Simulation summary

[Boltzmann equation in r2SCAN, with Be's mass set to 65.4] chalcopyrite BeSiAs2, temperature: 300, mass of: Be, mass: 65.4: share of the lattice thermal conductivity that is tunnelling between modes at 300 K by the Boltzmann equation in r2SCAN, with one element's mass changed = 0.0 %, share of the heat-carrying phonons' scattering that is by four-phonon collisions at 300 K by the Boltzmann equation in r2SCAN, with one element's mass changed = 7 %, free path beyond which half of the heat is carried at 300 K by the Boltzmann equation in r2SCAN, with one element's mass changed = 224.3 nm, lattice thermal conductivity along a at 300 K by the Boltzmann equation in r2SCAN, with one element's mass changed = 45.30 W/(m K), lattice thermal conductivity along b at 300 K by the Boltzmann equation in r2SCAN, with one element's mass changed = 45.30 W/(m K), lattice thermal conductivity along c at 300 K by the Boltzmann equation in r2SCAN, with one element's mass changed = 43.20 W/(m K)
[Boltzmann equation in r2SCAN, with Y's mass set to 140.9] tetragonal yttrium orthovanadate in I41/amd, #141, temperature: 300, mass of: Y, mass: 140.9: share of the lattice thermal conductivity that is tunnelling between modes at 300 K by the Boltzmann equation in r2SCAN, with one element's mass changed = 5 %, share of the heat-carrying phonons' scattering that is by four-phonon collisions at 300 K by the Boltzmann equation in r2SCAN, with one element's mass changed = 6 %, free path beyond which half of the heat is carried at 300 K by the Boltzmann equation in r2SCAN, with one element's mass changed = 36.6 nm, lattice thermal conductivity along a at 300 K by the Boltzmann equation in r2SCAN, with one element's mass changed = 7.60 W/(m K), lattice thermal conductivity along b at 300 K by the Boltzmann equation in r2SCAN, with one element's mass changed = 7.60 W/(m K), lattice thermal conductivity along c at 300 K by the Boltzmann equation in r2SCAN, with one element's mass changed = 9.71 W/(m K)
[Boltzmann equation in r2SCAN, with Nd's mass set to 300] pyrochlore Pb2Nd2O7, temperature: 300, mass of: Nd, mass: 300.0: share of the lattice thermal conductivity that is tunnelling between modes at 300 K by the Boltzmann equation in r2SCAN, with one element's mass changed = 8 %, share of the heat-carrying phonons' scattering that is by four-phonon collisions at 300 K by the Boltzmann equation in r2SCAN, with one element's mass changed = 6 %, free path beyond which half of the heat is carried at 300 K by the Boltzmann equation in r2SCAN, with one element's mass changed = 150.7 nm
[Boltzmann equation in r2SCAN, with Ra's mass set to 137] cubic Bi1 Dy1 O6 Ra2 in Fm-3m, #225, temperature: 300, mass of: Ra, mass: 137.0: share of the lattice thermal conductivity that is tunnelling between modes at 300 K by the Boltzmann equation in r2SCAN, with one element's mass changed = 7 %, share of the heat-carrying phonons' scattering that is by four-phonon collisions at 300 K by the Boltzmann equation in r2SCAN, with one element's mass changed = 21 %, free path beyond which half of the heat is carried at 300 K by the Boltzmann equation in r2SCAN, with one element's mass changed = 10.8 nm
[Boltzmann equation in r2SCAN, with K's mass set to 7] KSb(PO4)2 in R-3, temperature: 300, mass of: K, mass: 7.0: share of the lattice thermal conductivity that is tunnelling between modes at 300 K by the Boltzmann equation in r2SCAN, with one element's mass changed = 9 %, share of the heat-carrying phonons' scattering that is by four-phonon collisions at 300 K by the Boltzmann equation in r2SCAN, with one element's mass changed = 21 %, free path beyond which half of the heat is carried at 300 K by the Boltzmann equation in r2SCAN, with one element's mass changed = 18.1 nm
[Boltzmann equation in r2SCAN+rVV10, with Se's mass set to 32.1] SnSeS in P-3m1, temperature: 300, mass of: Se, mass: 32.1: share of the lattice thermal conductivity that is tunnelling between modes at 300 K by the Boltzmann equation in r2SCAN, with one element's mass changed = 1 %, share of the heat-carrying phonons' scattering that is by four-phonon collisions at 300 K by the Boltzmann equation in r2SCAN, with one element's mass changed = 4 %, free path beyond which half of the heat is carried at 300 K by the Boltzmann equation in r2SCAN, with one element's mass changed = 55.2 nm
[Boltzmann equation in r2SCAN, with Lu's mass set to 45] rhombohedral Al1 B2 Lu1 O6 in R-3, #148, temperature: 300, grain: 20, mass of: Lu, mass: 45.0: share of the lattice thermal conductivity that is tunnelling between modes at 300 K by the Boltzmann equation in r2SCAN, with one element's mass changed = 2 %, share of the heat-carrying phonons' scattering that is by four-phonon collisions at 300 K by the Boltzmann equation in r2SCAN, with one element's mass changed = 3 %, free path beyond which half of the heat is carried at 300 K by the Boltzmann equation in r2SCAN, with one element's mass changed = 50.6 nm, lattice thermal conductivity along a at 300 K by the Boltzmann equation in r2SCAN, with one element's mass changed = 18.85 W/(m K), lattice thermal conductivity along b at 300 K by the Boltzmann equation in r2SCAN, with one element's mass changed = 18.85 W/(m K), lattice thermal conductivity along c at 300 K by the Boltzmann equation in r2SCAN, with one element's mass changed = 15.84 W/(m K)
[Boltzmann equation in r2SCAN+rVV10, with Cd's mass set to 24.3] trigonal Cd1 Cl4 O2 Tb2 in P-3m1, #164, temperature: 300, mass of: Cd, mass: 24.3: share of the lattice thermal conductivity that is tunnelling between modes at 300 K by the Boltzmann equation in r2SCAN, with one element's mass changed = 1 %, share of the heat-carrying phonons' scattering that is by four-phonon collisions at 300 K by the Boltzmann equation in r2SCAN, with one element's mass changed = 8 %, free path beyond which half of the heat is carried at 300 K by the Boltzmann equation in r2SCAN, with one element's mass changed = 37.2 nm